Compound & Space group & Method & Re(ε) at 633 nm & Imaginary dielectric function ε$_{2}$(633 nm) \\
\hline
AuPd$_{4}$ & Immm & DFT (r2SCAN) & -14 & 18 \\
Rh$_{4}$TaSc$_{3}$ & P4/mmm & DFT (r2SCAN) & -3.6 & 12 \\
Hf4SiC2 & Cmcm & DFT (r2SCAN) & 4.9 & 13 \\
AuPd$_{2}$ & Immm & DFT (r2SCAN) & -11 & 19 \\
TiSb & P213 & DFT (r2SCAN) & 6.5 & 19 \\
ZnCu$_{3}$Pd & C2/m & DFT (r2SCAN) & -14 & 10 \\
Sc2Rh5SnB2 & P4/mbm & DFT (r2SCAN) & 6.0 & 20 \\
Pt$_{4}$MgSc$_{3}$ & P4/mmm & DFT (r2SCAN) & -8.7 & 5.7 \\
Cu$_{2}$Pt$_{7}$Ca$_{3}$ & R$\bar{3}$m & DFT (r2SCAN) & -8.1 & 23 \\
Zn$_{4}$CrMg & F$\bar{4}$3m & DFT (r2SCAN) & 5.0 & 30 \\
Zr2TiAs2 & P4/mbm & DFT (r2SCAN) & 3.7 & 16 \\
Ga$_{8}$Ir$_{3}$Er$_{3}$ & Immm & DFT (r2SCAN) & 6.9 & 20 \\